Computed values

Formula; Space group; System; Theory; Remark; Result
activated complex for fluorine diffusion into the (110) face of tungsten; -; 1.8 F/nm², most stable subsurface site at depth ≤ 2.15 Å ↔ most stable site at depth 2.15–4.3 Å; rev-vdW-DF2; -; "largest displacement of a host atom 0.36 Å; strain energy of the host lattice 2.95 eV"
NiLuP; No. 194; structure optimized with r2SCAN; HSE06 + Boltzmann transport with a constant relaxation time; the same calculation in r2SCAN missed its lab check on Hall coefficients for a constant mean free path; "ordinary weak-field Hall coefficient at 295 K (negative if electron-like) (field along a) -1.24 ×10⁻¹⁰ m³/C; ordinary weak-field Hall coefficient at 295 K (negative if electron-like) (field along c) 11.3 ×10⁻¹⁰ m³/C; ordinary weak-field Hall coefficient at 295 K (negative if electron-like) (averaged over directions) 2.95 ×10⁻¹⁰ m³/C"
bare Cu(111) slab; -; reaction MoCp2H2 → MoH2(C5H5)* + C5H5* (MoCp2H2 = bis(cyclopentadienyl)dihydridomolybdenum), 0.88 nm² slab cell, gas phase at 10 Pa; transition-state theory on r2SCAN+rVV10; "this method missed its lab check on sticking probabilities; a higher saddle may lie on the way; the product can fall back, so it assumes a further step that takes 1 s; the saddle covers only part of the step; with estimated vibrations"; "log10 of the net rate per site in s⁻¹, ignoring competing reactions (150 °C) -1.5; log10 of the net rate per site in s⁻¹, ignoring competing reactions (250 °C) -1.4; log10 of the net rate per site in s⁻¹, ignoring competing reactions (350 °C) -2.9; log10 of the net rate per site in s⁻¹, ignoring competing reactions (450 °C) -4.3"
the reaction Ru(C2H5)Cp(CO)2(g) + 7 (CH3)2NNH2(g) → Ru(s) + 7 CH3NCH2(g) + 7 HCN(g) + 2 CO(g) + 12 H2(g); -; -; rev-vdW-DF2; this method missed its lab check, putting depositions too far uphill; "electronic reaction energy 14.78 eV; reaction free energy with each gas at 1 bar (200 °C) -2.59 eV; reaction free energy with each gas at 1 bar (300 °C) -5.46 eV; reaction free energy with each gas at 1 bar (400 °C) -8.37 eV"
Rh; Fm-3m; F trapped at a vacancy, F next to 9 Rh; RPBE on rescaled r2SCAN geometries; not checked against measurements; "binding energy of interstitial F to the vacancy (positive if they attract, without zero-point energy) 3.19 eV; binding energy of interstitial F to the vacancy (positive if they attract, with zero-point energy from r2SCAN) 3.25 eV"
amorphous In-Ga-Zn-O (In:Ga:Zn = 2:1:2); -; "O atom (bonded to 2 In and 1 Zn; 3.43 Å from the defect) at an O vacancy (charge +2; the missing O was bonded to 3 In; nearest metals In at 2.2 Å, In at 2.9 Å, In at 3.0 Å, Zn at 3.1 Å and Ga at 3.6 Å)"; LAK on r2SCAN geometries; "such values missed their lab check; a learned potential made the glass"; quadrupole coupling C_Q of ¹⁷O 4.83 MHz
wurtzite zinc oxide; -; C_O defect, charge 0, spin 1, about C1 symmetry, nucleus: Zn with 3 O at 1.95 to 1.99 Å and 1 C at 2.04 Å, 2.04 Å from the atom with the most spin; DD-PBE0 on HSE06 geometries; the isotropic part lacks core polarization; "isotropic ⁶⁷Zn hyperfine coupling a 30.5 MHz; axial ⁶⁷Zn hyperfine coupling b (A∥ = a + 2b) 5.89 MHz"
scission of NiI* into Ni* and I* on a NiAl(110) surface exposing both Al and Ni; -; -; r2SCAN+rVV10//rev-vdW-DF2; this method puts whole depositions too far uphill; reaction energy (each species adsorbed separately) 0.16 eV
ZrCl4/Ge(100)-(2×1) with OH and H on opposite ends of each dimer and every OH on the same side of the row; -; coverage 0.78 per nm², reacted: split into ZrOHCl3 (with OH from the surface, on O) and Cl (on Ge), 1 Zr-Cl bond opened; RPBE-D3//r2SCAN+rVV10; "not checked against measurements; other products may be lower"; reactive adsorption energy from the gas (negative if exothermic) -1.50 eV
an adlayer of atomic Ti on Al-terminated γ-TiAl(110); -; 1.37 nm² cell; r2SCAN+rVV10//rev-vdW-DF2; "not checked against measurements; the slab's lower magnetic state isn't used"; "mean formation energy per adsorbate (17.5 per nm², against Ti(s)) 0.12 eV; mean formation energy per adsorbate (19.0 per nm², against Ti(s)) 0.15 eV"
fifth transition state in the aqueous cleavage of the Si-N bond of Si(NH2)2F-NHSiH3 (a cluster model of silicon nitride) by H2SO4; -; "3 further explicit waters, etchant at 1 mol/L, its parts already together, associative path; at this point: H transfer"; ωB97M-V/SMD//B3LYP-D4; -; "Si-N Wiberg bond order (bond to the leaving group) 0.68; intrinsic atomic orbital charge on the central Si 1.79 e; intrinsic atomic orbital charge on the leaving N -1.19 e"
dissociative electron attachment to gas-phase IrH(CO)2 producing IrH(CO)⁻ and CO; -; -; ωB97M-V//ωB97X-D3(BJ); "not checked against measurements; includes a large, rough spin-orbit shift"; thermochemical threshold energy at 0 K -0.10 eV
complex of WCl4 with CH3Cl produced in the gas-phase abstraction reaction between WCl5 and CH3; -; triplet multiplicity; PBE0-D3(BJ)//ωB97X-D3(BJ); "not checked against measurements; strong spin-orbit coupling is left out"; enthalpy at 298 K relative to the separated reactants -134.0 kJ/mol
amorphous In-Ga-Zn-O (In:Ga:Zn = 1:1:4); -; O atom (bonded to 2 Ga and 1 Zn at 1.84 to 2.02 Å), defect-free, melt-quenched sample 4; LAK on r2SCAN geometries; "such values missed their lab check; a learned potential made the glass"; quadrupole coupling C_Q of ¹⁷O 3.45 MHz
the reaction CH3CHCHC* → CH3CCHC* + H* on Al/Ir-terminated IrAl(110); -; -; harmonic transition-state theory on r2SCAN+rVV10//rev-vdW-DF2; the same calculation in rev-vdW-DF2 missed its lab check on barriers; "log10 of the forward rate constant in s⁻¹ (200 °C) 4.2; log10 of the forward rate constant in s⁻¹ (300 °C) 5.8; log10 of the forward rate constant in s⁻¹ (400 °C) 6.9; log10 of the backward rate constant in s⁻¹ (300 °C, per site at unit coverages) 3.3"
rutile TiO2 with 1 Sc for Ti and 1 Ta for Ti in 16 formula units; -; lowest arrangement found, stress-free, space group Fmm2, the ideal rutile cell's axes a ≤ b, single domain at 0 K and fixed strain; GGA-PBEsol; "the same calculation in r2SCAN+rVV10 missed its lab check; a very soft mode makes the permittivity uncertain along one axis; functionals disagree over twofold along one direction; functionals disagree on how polar it is; the cell is polar, so this may be a frozen ferroelectric's response; undoped rutile TiO2 comes out much too soft"; "lowest principal static permittivity 248; middle principal static permittivity 392; highest principal static permittivity 1020"
CHCHCHCHC(C)O adsorbate on Ir(211); -; -; RPBE//rev-vdW-DF2; the same calculation in rev-vdW-DF2 missed its lab check; formation energy (against CH4(g), H2O(g) and H2(g)) 7.69 eV
free-standing 1T-HfSe2 monolayer with Sn at the Hf site; -; -; HSE; a charge is only barely stable; "most stable charge with Fermi level in mid gap 0.00 e; highest stable charge 0.00 e; lowest stable charge -2 e"
a single Ru adatom at a B step (with a triangular microfacet) of Pt(111); -; -; GGA-PBEsol; -; "distance to the nearest Pt atom (at the step's foot) 2.53 Å; Bader charge (at the step's foot) 0.45 e; magnitude of its Hirshfeld spin moment (at the step's foot) 2.06 μB"
monoclinic HfO2; P21/c; Al on Hf's site next to N on O's site, in its lowest form at each charge; DD-r2SCAN; not checked against measurements; "relaxation volume (charge +2, Fermi level at the valence band top) -2.2 Å³; relaxation volume (charge +2, Fermi level at the conduction band bottom) 0.3 Å³; slope of the formation energy with tensile biaxial strain in the (001) plane (charge +2, Fermi level at the valence band top) -72 meV/%; slope of the formation energy with tensile strain under uniaxial stress along [100] (charge +2, Fermi level at the valence band top) -23 meV/%"
Si(100)-(2×1), with one F on each dimer atom; -; "etch step (*Ge)2SiF2 + F(g) → (*Ge)SiF3 + *Ge• (F• breaking the Si-Ge back bond, from the Si side; once the site has reacted with 1 F2; Ge in place of two of the site's Si neighbours), 1.18 nm² cell"; r2SCAN+rVV10; "not checked against measurements; the path was followed in a higher electronic state"; reaction energy (from the separated reactants to the product) -4.22 eV
CCCCC* → CCCC* + C* on Si-terminated tetragonal MoSi2(112); -; -; RPBE//rev-vdW-DF2; the surface itself rearranges; activation barrier from the adsorbed reactant 1.90 eV
SiF3I adsorbed on Si-terminated PtSi(011) (axes b < a < c); -; -; r2SCAN+rVV10//rev-vdW-DF2; the same calculation in rev-vdW-DF2 missed its lab check; "adsorption energy (negative if bound) -0.40 eV; formation energy (against HF(g), SiH4(g), HI(g) and H2(g)) -5.14 eV"
gas-phase dissociative ionization e⁻ + FeCp(SiH3)(CO)2 → Fe(SiH3)(CO)2 + Cp⁺ + 2 e⁻; -; -; r2SCAN-D4//ωB97X-D3(BJ); "not checked against measurements; the double hybrid and the other functionals disagree; a ground state's spin is unsure"; thermochemical threshold energy at 0 K 12.52 eV